KMnF2Cl2 in P4/mmm
functional: DFT (PBEsol)
remark: without LO-TO splitting
ω_max(Γ): 460 cm^-1